HSE06-D3//r²SCAN+rVV10 predicts that MoCl$_5$ on GaN(0001), top Ga atoms three-quarters NH$_2$-terminated and one-quarter NH$_3$-terminated (coverage 0.95 per nm², intact) (remark: not checked against measurements; the gap nearly closes, so it's sensitive to the cell and method; the slab has an unscreened polarization field) has an adsorption energy, defined as E(adsorbate/surface) − E(surface) − E(free adsorbate) of -0.66 eV.
rev-vdW-DF2 gives AlH(CH3)2 adsorbed on Al/Ni-terminated NiAl(110) precovered with 1.2 iPr-amd per nm² (1.64 nm² cell, iPr-amd: N,N'-diisopropylacetamidinate) (remark: this method missed its lab check on clean surfaces) an energy of adsorption (negative = exothermic) of -1.73 eV.
rev-vdW-DF2 gives Cu(hfac)(vtms) adsorbed on Al-terminated θ-CuAl2(001) precovered with 1.6 hfac per nm² (1.83 nm² cell, hfac: hexafluoroacetylacetonate, vtms: vinyltrimethylsilane, SiC5H12) (remark: this method missed its lab check on clean surfaces; the surface itself rearranges; the layer rearranges into a higher form than its reference, and a lower one may exist) an energy of adsorption (negative = exothermic) of -2.50 eV.
rev-vdW-DF2 gives C6H6 adsorbed on Pt(111) (remark: this method missed its lab check) an energy of adsorption (negative = exothermic) of -2.06 eV and a formation energy referenced to gas-phase CH$_4$ and H$_2$ of 4.31 eV.
RPBE//rev-vdW-DF2 predicts that AlH$_2$(acac)* on Al–Ru-terminated RuAl(110) (acac: acetylacetonate) (remark: the same calculation in rev-vdW-DF2 missed its lab check) has an energy of adsorption (negative = exothermic) of -2.87 eV and an E$_f$ (vs. Al(s), CH$_4$(g), H$_2$O(g), H$_2$(g)) of 2.31 eV.
optB88-vdW//rev-vdW-DF2 gives MoO2(acac)2 adsorbed on Mo(321) precovered with 9.0 NH per nm² (1.67 nm² cell, acac: acetylacetonate) (remark: the same calculation in rev-vdW-DF2 missed its lab check on clean surfaces; the layer rearranges into a higher form than its reference, and a lower one may exist; the search may have missed a lower arrangement of the layer) an energy of adsorption (negative = exothermic) of -3.88 eV.
r²SCAN+rVV10 gives pyridine adsorbed on fluorinated bixbyite In2O3(111), with 10.1 F per nm² (coverage 0.56 per nm², intact) (remark: not checked against measurements; one of several forms of this termination) an adsorption energy, defined as E(adsorbate/surface) − E(surface) − E(free adsorbate) of -1.72 eV.
r²SCAN+rVV10//rev-vdW-DF2 gives Si$_2$H$_6$(ads) on (Co,Si)-terminated CoSi(100) (Si precoverage = 13.7 atoms/nm²) (1.17 nm² cell) (remark: the same calculation in rev-vdW-DF2 missed its lab check on clean surfaces; the slab's lower magnetic state isn't used) an energy of adsorption (negative = exothermic) of -0.39 eV.
optB88-vdW//rev-vdW-DF2 gives N2H4 adsorbed on Ir(111) precovered with 1.9 (EtCp) per nm² (1.61 nm² cell) (remark: the same calculation in rev-vdW-DF2 missed its lab check on clean surfaces) an energy of adsorption (negative = exothermic) of -1.34 eV.
r²SCAN+rVV10//rev-vdW-DF2 gives adsorbed H$_2$O on the mixed Ru/Si-terminated (110) surface of CsCl-type RuSi with a precoverage of 14.4 Si atoms per nm² (0.97 nm² cell) (remark: the same calculation in rev-vdW-DF2 missed its lab check on clean surfaces) an energy of adsorption (negative = exothermic) of -0.22 eV.
rev-vdW-DF2//r²SCAN+rVV10 gives HNMe2 adsorbed on Ge(100)-(2×1), with one SH and one H on each dimer, and every SH on the same side of the row (coverage 0.78 per nm², intact) (remark: not checked against measurements; at best metastable, as a reacted form is lower in r2SCAN+rVV10) an adsorption energy, defined as E(adsorbate/surface) − E(surface) − E(free adsorbate) of -0.39 eV.
rev-vdW-DF2 predicts that the CO adsorption complex on clean Ni(100) (coverage 1.04 per nm², intact) (remark: the same calculation in r2SCAN+rVV10 missed its lab check) has an adsorption energy, defined as E(adsorbate/surface) − E(surface) − E(free adsorbate) of -2.06 eV.
optB88-vdW//rev-vdW-DF2 gives cyclo[CH$_2$CH$_2$CH$_2$CH$_2$CH$_2$] adsorbed on Sc/Si-terminated ScSi(010) (axes c < a < b) (remark: the same calculation in rev-vdW-DF2 missed its lab check) an energy of adsorption (negative = exothermic) of -0.63 eV and a formation energy referenced to gas-phase CH$_4$ and H$_2$ of 2.85 eV.
r²SCAN+rVV10//rev-vdW-DF2 predicts that PtCl2(CO)2 adsorbed on Si-terminated PtSi(011) (axes b < a < c) precovered with 5.7 Cl per nm² (1.58 nm² surface supercell) (remark: the same calculation in rev-vdW-DF2 missed its lab check on clean surfaces) has an energy of adsorption (negative = exothermic) of -0.51 eV.
r²SCAN+rVV10//rev-vdW-DF2 predicts that H$_2$_ad on the CoAl(110) facet terminated by both Al and Co and already bearing H adatoms at an areal density of 6.6 nm⁻² (0.91 nm² cell) (remark: the same calculation in rev-vdW-DF2 missed its lab check on clean surfaces; a stray imaginary mode, so a lower structure may lie near; an adsorbed state may be short-lived; only a state on top of the layer, and a chemisorbed one may have been missed; the slab's lower magnetic state isn't used) has an energy of adsorption (negative = exothermic) of -0.05 eV.
r²SCAN+rVV10 gives SiH2(NEt2)2 adsorbed on Si0.5Ge0.5(100), with OH on each dimer's Si and H on its Ge, on alternate sides of the row (coverage 0.41 per nm², intact) (remark: not checked against measurements; one random arrangement of the alloy) an adsorption energy, defined as E(adsorbate/surface) − E(surface) − E(free adsorbate) of -0.87 eV.